Calculated properties

According to r²SCAN, interstitial gallium (Ga_i) diffusion in TiSi2 (titanium disilicide) [#70] (axes a < b < c) has a magnetic moment of Ga in the lowest-energy state of 0.0 μ_B, a relaxation volume in the lowest-energy state of 21.4 Å³, a nearest gallium-silicon separation in the lowest-energy state of 2.46 Å and a nearest gallium-titanium separation in the lowest-energy state of 2.51 Å.